Simulation summary

transition-state theory on optB88-vdW//r2SCAN+rVV10 predicts that the reaction O-H* + IiPr → O* and (IiPr·H)* (IiPr = 1,3-diisopropylimidazol-2-ylidene) on amorphous SiO2 with 4.1 OH/nm² (1.45 nm² supercell, gas pressure 10 Pa) (remark: r2SCAN+rVV10 missed its lab check on sticking probabilities; no saddle was found; one patch of a glass that a learned potential made; the reference surface relaxed to a lower form; the slab has a lower form) has a base-10 logarithm of the per-site forward rate in s⁻¹ at 250 °C, assuming no reverse reaction of 4.3.
LAK on r2SCAN geometries gives an O atom (bonded to 1 In and 3 Zn; 3.32 Å from the defect) at interstitial H (charge +1; as a hydroxyl; nearest metals Zn at 2.2 Å, Zn at 2.3 Å, In at 2.4 Å, Zn at 2.8 Å and In at 2.9 Å) in amorphous InZnO_x (In/Zn = 1/1) (remark: such values missed their lab check; a learned potential made the glass) a NQCC C_Q for ¹⁷O of -1.60 MHz.
r2SCAN+rVV10//rev-vdW-DF2 gives the reaction CH3OH* → CH3O* + H* on Rh(211) (remark: the same calculation in rev-vdW-DF2 missed its lab check; the slab's lower magnetic state isn't used) a forward barrier Ea,fwd, referenced to the adsorbed reactant of 0.54 eV and an apparent activation barrier, referenced to the gas-phase reactant of -0.44 eV.
DFT (LDA) predicts that wurtzite GaN containing 8.33 at.% gadolinium relative to total cations (ε = -1% (biaxial), (0001) film, Ga44Gd4N48 SQS supercell, collective wurtzite-to-wurtzite inversion via the layered-hexagonal geometry) (remark: the same calculation in r2SCAN+rVV10 missed its lab check; real films switch at far lower fields) has a forward intrinsic coercive field (maximum-slope estimate from the switching path) of 45.9 MV/cm and an intrinsic Ec from the steepest slope of the path (backward) of 45.8 MV/cm.
RPBE//rev-vdW-DF2 gives an adlayer of NH on Al/Rh-terminated RhAl(110) (1.01 nm² cell) (remark: not checked against measurements; the surface itself rearranges) a ΔEf per adsorbate at 8.9 nm^-2 vs. NH3(g) and H2(g), mean of 0.47 eV, a ΔEf per adsorbate at 9.9 nm^-2 vs. NH3(g) and H2(g), mean of 0.54 eV, a ΔEf per adsorbate at 11.9 nm^-2 vs. NH3(g) and H2(g), mean of 0.76 eV and a ΔEf per adsorbate at 12.9 nm^-2 vs. NH3(g) and H2(g), mean of 0.90 eV.
DFT-PBEsol gives V on Hf's site in monoclinic HfO2 (space group P21/c) (charge +1) an interatomic distance r(V–O) to the 7th closest O atom of 2.37 Å and a bond-stretching force constant k between V and its 7th closest O atom of -4.0 eV/Å².
transition-state theory on r2SCAN+rVV10 gives (cyclopentadienyl)tris(dimethylamido)hafnium adsorbed on a full inhibitor layer of butylphosphonic acid (bound by BuPO3H2 → PC4H10O3* + ½ H2; 5.7 per nm²), less one molecule per cell, on clean Ru(0001) surface (1.57 nm² supercell, gas pressure 10 Pa) (remark: not checked against measurements; the reference layer relaxed to a lower form; with estimated vibrations) a log10 of the equilibrium fractional coverage by the intact molecule at 250 °C, ignoring reactions of -10.0.
DFT-PBEsol predicts that titanium disilicide (TiSi2) (space group Fddd) (C54-type structure, setting with b < a < c, [100] tensile loading, remaining stresses relaxed to zero) (remark: not checked against measurements) has a critical engineering strain εc at peak tensile stress of 13.2 %.
scalar-relativistic LDA predicts that an isolated system of one neutral potassium atom and one neutral mercury atom (head-on impact, CM-frame energies, lowest electronic state obtained) (remark: not checked against measurements) has a r_min(E = 1000 eV) of 0.631 Å and a r_min(E = 3000 eV) of 0.4436 Å.
B3LYP-D4/C-PCM with 12 explicit outer waters predicts that [Ta(H3SiO4)2(OH)3(H2O)] in aqueous solution (octahedral, singlet, ligand bound by 2 O, protonated at O ×6; ligand, in any protonation state: silicate) has a Ta–O(ligand) distance (mean) of 1.966 Å, an average Ta–OH bond length of 1.965 Å, a ⟨r(Ta–OH2)⟩ of 2.294 Å, a total number of HBs donated to the outer solvating waters of 7 and a no. of H-bonds accepted from outer H₂O of 7.
CCSD(T)//ωB97X-D3(BJ) predicts that the process RhF(g) + e⁻ → Rh⁺(g) + F(g) + 2e⁻ (remark: not checked against measurements; an atom's spin-orbit lowering may be too small) has a 0 K thermochemical threshold energy of 11.39 eV.
transition-state theory on HSE06-D3(BJ)//r2SCAN+rVV10 with a ωB97M-V cluster correction predicts that the reaction CH3* + H* → CH4(g) (recombinative desorption) at two neighbouring rebonded atoms at a step's foot (Si-CH3 and Ge-H) on otherwise Cl-covered Si(001)-2×1 with rebonded SB steps (4.73 nm² cell) (remark: r2SCAN+rVV10 missed its lab check on barriers) has a lg(k/s⁻¹) at 400 °C of -8.3, a lg(k/s⁻¹) at 600 °C of -3.3, a lg(k/s⁻¹) at 800 °C of -0.2 and a lg(k/s⁻¹) at 1000 °C of 2.0.
CCSD(T)//ωB97X-D3(BJ) predicts that the splitting of a free IrI4 molecule into neutral IrI3 and I fragments (remark: not checked against measurements; a ground state's spin is unsure) has a dissociation energy at 0 K of 1.80 eV.
BEEF-vdW + harmonic transition-state theory on rescaled rev-vdW-DF2 geometries and vibrations gives outward diffusion of C at the Pd(111) surface (1.7 C atoms/nm², from its most stable site up to 2.15 Å deep to that on the surface) a lg(k/s⁻¹) at 200 °C of 3.7, a lg(k/s⁻¹) at 300 °C of 5.3 and a lg(k/s⁻¹) at 400 °C of 6.4.
rev-vdW-DF2 predicts that an ordered monolayer of the thiol C18H38S (R-SH → RS* + H*, R = octadecyl, H* on a surface anion) on bare rutile SnO2(110) (coverage 4.66 molecules nm⁻², 2 per surface cell) (remark: sensitive to the slab's thickness; the slab's gap closes, so charge may pass between its sides) has a tail gauche bond count of 0 per cell, an average number of bonds to the surface of 1 per molecule and an average S–Sn bond length (molecule–surface) of 2.54 Å.
DD-PBE0 on HSE06 geometries gives C on Si's site next to C on Si's site in β-Si3N4 (space group P63/m) (charge -1, spin 1/2, about C1 symmetry, nucleus: Si with 4 N at 1.72 to 1.74 Å, 2.58 Å from the atom with the most spin) (remark: this charge is never the stable one) an atomic spin population (Voronoi partitioning) of 0.030 electrons.
r2SCAN on r2SCAN+rVV10 geometries gives a C atom (in C4F4; bonded to 2 C, and to 3 Mo of the surface) of reacted hexafluorobutadiene (split into C4F4 (on Mo) and 2 × F (on Mo)) on clean Mo(110) surface (adsorbed at an areal density of 0.89/nm²) (remark: other products may be lower) a ground-state q_Bader(C) of -0.40 e, a final-state Bader charge of C, including the core-hole charge of -1.27 e and a core-hole-induced increase in the adsorbate's Bader electron count (overestimates CT) of 0.92.
HSE06 on r2SCAN geometries predicts that InGaZnO4 (R3m) with Sb on 25% of the Ga sites (3.1×10²¹ cm⁻³) (crystal with Ga and Zn in separate layers, periodic array of neutral dopants, at the undoped r2SCAN lattice, no spin-orbit coupling) (remark: not checked against measurements) has a calculated EC − EV of the undoped host of 2.996 eV and a calculated bandgap from the top of the filled bands to the bottom of the empty bands in the doped cell, on the sampled k-mesh of 1.758 eV.
scalar-relativistic PBE0 gives an isolated system of one neutral bromine atom and one neutral xenon atom (lowest state found, E(AB) − E(A) − E(B)) (remark: not checked against measurements) an interaction energy ΔE_int at 0.3 Å of 11002.5 eV, an interaction energy ΔE_int at 0.35 Å of 7511.9 eV, an interaction energy ΔE_int at 0.4 Å of 5203.7 eV, an interaction energy ΔE_int at 0.45 Å of 3683.4 eV, an interaction energy ΔE_int at 0.5 Å of 2701.6 eV and an interaction energy ΔE_int at 0.6 Å of 1563.1 eV.
r2SCAN-D4/SMD//B3LYP-D4 with 12 explicit outer waters predicts that the aqueous equilibrium [Rh(H2O)6]³⁺ ⇌ [Rh(OH)(H2O)5]²⁺ + H⁺ (remark: the same calculation in ωB97M-V/SMD missed its lab check; the method's mean absolute error on like measurements is 2.6 log units) has an ionisation constant pKa at 25 °C of -1.4.
r2SCAN ΔSCF on r2SCAN+rVV10 geometries predicts that an S atom (in O2S; bonded to 2 O, and to Si of the surface) of reacted SO2 (inserted into a surface Si-Si bond) on Si(100)-(2×1), with one Cl on each dimer atom (coverage 0.85 per nm²) (remark: not checked against measurements; other products may be lower; less sure, as electrons probably drifted into a level that the hole pulls down) has a sulfur 2p3/2 core-electron binding energy shift (ΔCEBE) from S bonded to 2 O in gaseous SO2 of -3.82 eV and a screening contribution to the S 2p3/2 binding energy shift with respect to S bound to 2 O atoms in gaseous SO2 of -3.47 eV.
r2SCAN+rVV10 predicts that K adatom on free-standing monolayer phosphorene (remark: depends on the cell's size; a carrier spreads over the cell; not checked against measurements) has a formation energy of the neutral defect relative to bulk bcc K of -1.10 eV.
DFT-r2SCAN predicts that HfO2:(Lu,Nb) in the polar Pca2₁ phase, on 6.25% and 6.25% of cation sites respectively (no applied stress, random alloy modelled by one Hf28Lu2Nb2O64 SQS, single-domain, axis convention: 1 the longest axis, 3 parallel to P on the fluorite-referenced branch) (remark: not checked against measurements) has an e33 of -1.29 C/m², an e31 of -2.01 C/m², an e32 of -1.52 C/m², an e15 of -0.31 C/m² and an e24 of 0.68 C/m².
HSE06 on r2SCAN geometries predicts that an O atom (bonded to 2 In and 2 Zn at 1.94 to 2.41 Å) in amorphous InGaZnO4 with a low mass density of 5.24 g cm⁻³ (defect-free quenched configuration #4) (remark: such values missed their lab check; a learned potential made the glass) has a NQCC C_Q for ¹⁷O of 2.73 MHz.
one-shot HSE06 on r2SCAN+rVV10 orbitals and geometries predicts that a free-standing (010) film of 6 cation layers cut from antipolar orthorhombic (Pbca) Hf0.5Zr0.5O2 (indexed on a 10.0 × 5.2 × 5.1 Å cell, Hf and Zr in alternate planes, at +3% biaxial strain, bare) (remark: not checked against measurements) has a ΔE_bulk of the parent crystal at the same strain vs. the strain-free m-phase (P21/c) of 132.3 meV per cation.
HSE06 at r2SCAN's lattice predicts that the (Cl_{C}–H_{i}) defect complex in 4H-silicon carbide (space group P63mc) (4H polytype, charge +2, Cs symmetry, local vibrational mode: the 2nd highest of 3, a bend or wag of H across its bond to Si) (remark: the structure may be metastable in r2SCAN) has a mode frequency (harmonic) of 1415 cm^-1.
spin-polarized r2SCAN+rVV10 on geometries relaxed without spin gives tetragonal-phase (P4mm) PbTiO3(001) with SrO-terminated SrRuO3(001) top and bottom contacts shorted together (thickness 17 cation planes, terminated by TiO2, in-plane biaxial strain -2%, SrRuO3 in the cubic perovskite structure strained to match the ferroelectric, abrupt junctions, single-domain state) (remark: the same calculation in HSE06 missed its lab check; sensitive to spin; carriers spilled into the film in r2SCAN+rVV10, so barriers and fields reflect a pinned band edge, not the interface) a Φn (P pointing away from the interface) of 1.52 eV, a φBn at the interface where P points from the film into the electrode of -0.44 eV, a hole barrier height for polarization directed away from the interface of 0.44 eV and a Schottky barrier for holes ΦBp (P toward the contact) of 2.41 eV.
harmonic transition-state theory on RPBE//rev-vdW-DF2 predicts that the dissociation of Ta(NH2)F5* into Ta(NH)F5* and H* on N-terminated ε-TaN(10-11) (remark: a bond is so stretched that an adsorbate may be little more than its pieces; the barrier may be far too high, as the path may not begin at the reactant's lowest pose; further bonds break past the saddle) has a log10 of the forward rate coefficient in s⁻¹ at 200 °C of 0.8, a log10 of the forward rate coefficient in s⁻¹ at 300 °C of 3.1 and a log10 of the forward rate coefficient in s⁻¹ at 400 °C of 4.8.
rev-vdW-DF2 predicts that an adlayer of MoCp on Si-terminated tetragonal MoSi2(112) (A = 1.65 nm²) (remark: a forced packing, past saturation) has a work function of the adsorbate-covered surface at 4.2 per nm² of 4.17 eV, an adsorbate Bader charge, averaged over the adlayer, at 4.2 adsorbates/nm² of 0.07 e, a work function of the adsorbate-covered surface at 4.8 per nm² of 4.03 eV and an adsorbate Bader charge, averaged over the adlayer, at 4.8 adsorbates/nm² of 0.03 e.
transition-state theory on ωB97M-V//r2SCAN+rVV10 predicts that H2 adsorbed on a full inhibitor layer of aniline (bound by aniline + OH* → C6H6N* + H2O; 4.5 per nm²) on amorphous Al2O3 with 7.2 OH/nm² (1.11 nm² supercell, gas pressure 10 Pa) (remark: r2SCAN+rVV10 missed its lab check on layers' densities and losses; one patch of a glass that a learned potential made; the slab has a lower form) has a log10 of the equilibrium fractional coverage by the intact molecule at 250 °C, ignoring reactions of -8.7.
r2SCAN+rVV10 predicts that polar orthorhombic (Pca21) ZrO2 with Gd on 3.12% of the cation sites and Nb on 3.12% of the cation sites (stress-free, one quasi-random Zr30GdNbO64 cell, uniform polarization reversal through the tetragonal structure) (remark: 4f levels left out) has a transition-state cell volume normalised by the number of cation sites of 34.15 Å^3 and a calculated band gap (at the transition state) of 3.76 eV.
ωB97M(2)//PBE0-D3(BJ) predicts that the gas-phase reaction Al(NHMe)3 → AlH(NHMe)2 + HN=CH2 (remark: not checked against measurements) has a ΔH^‡(298 K), single step of 193.2 kJ/mol.